formula	case	theory	remark	energy of substitution with Ru and W chemical potentials taken from the bulk elements [eV]
substitutional Ru on the W site in amorphous W2N	averaged over sites	RPBE on r2SCAN geometries	not checked against measurements; a learned potential made the glass	-0.13